Simulation summary

Formula, Space group, Theory, Valence-band spin splitting [meV], k-linear spin-splitting coefficient of the valence band [eV Å], Spin-splitting energy ΔE (CB) [meV], Spin-splitting coefficient αCB [eV Å]
SrCa2Ti2O7, I4/mmm, r²SCAN + spin-orbit coupling, 0.00, 0.00, 0.00, 0.00
Ag1 Al2 Cl8 K1, No. 148, r²SCAN + spin-orbit coupling, 0.00, 0.00, 0.00, 0.00